W<sub>2</sub>Nb<sub>3</sub>C<sub>5</sub> (space group R-3m, rhombohedral) | PET-OMAD-S (machine-learned potential) (remark: without LO-TO splitting) | top optical phonon: 692 cm⁻¹
FeCo<sub>3</sub>Ag (space group Cmcm, orthorhombic) | HSE | net moment: 1.79 μB per atom